[r²SCAN+rVV10] InAlO3 (R3c, rhombohedral): density = 6.25 g/cm^3, cohesive energy (E_coh) = 5.58 eV atom⁻¹
[r2SCAN meta-GGA] Ag3InHfO5 (P31m, trigonal): density = 7.78 g/cm^3
[r²SCAN+U] Y3MnO6 (P21/c): density = 5.11 g/cm^3, E_compound − E_competing phases = 90 meV/atom
[r2SCAN meta-GGA] Ag2TiWO6 (C2/c, monoclinic), no spin: density = 6.76 g/cm^3, cohesive energy (E_coh) = 5.52 eV atom⁻¹
[r2SCAN meta-GGA] La2ZrO5 (C2/m, monoclinic): density = 5.76 g/cm^3, cohesive energy (E_coh) = 7.21 eV atom⁻¹
[r2SCAN meta-GGA] CsK2LiGe3Si (Pnma, orthorhombic): density = 3.09 g/cm^3, E_compound − E_competing phases = 7 meV/atom, cohesive energy (E_coh) = 2.82 eV atom⁻¹
[r2SCAN meta-GGA] Ba2HfNbTe6 (P-1): density = 6.24 g/cm^3, cohesive energy (E_coh) = 4.30 eV atom⁻¹
[DFT (PBEsol)] Fe7Co3Al10 (P2/m, monoclinic): density = 6.09 g/cm^3, E_compound − E_competing phases = 1 meV/atom, N(E_F) = 0.84 per eV per atom
[r2SCAN meta-GGA] Cu2MoO6 (Fddd, orthorhombic): density = 5.12 g/cm^3, E_compound − E_competing phases = 175 meV/atom, cohesive energy (E_coh) = 4.48 eV atom⁻¹
[r2SCAN meta-GGA] MgCu4Sn (F-43m, cubic): density = 7.73 g/cm^3, E_compound − E_competing phases = -23 meV/atom, cohesive energy (E_coh) = 3.54 eV atom⁻¹, N(E_F) = 0.14 per eV per atom
[r2SCAN meta-GGA] RaBa4SrIn4NOF25 (Pm, monoclinic): density = 5.65 g/cm^3, cohesive energy (E_coh) = 4.65 eV atom⁻¹
[r²SCAN+U] MnRhZrO5 (Pbam, orthorhombic): density = 6.35 g/cm^3, E_compound − E_competing phases = 124 meV/atom, N(E_F) = 0.24 per eV per atom